First-principles data

formula	method	remark	activation barrier from the separately adsorbed reactants [eV]
H2O* + Cl* → HCl* + OH* on RhAl(110) (Al/Rh termination)	r2SCAN+rVV10//rev-vdW-DF2	the same calculation in rev-vdW-DF2 missed its lab check	1.13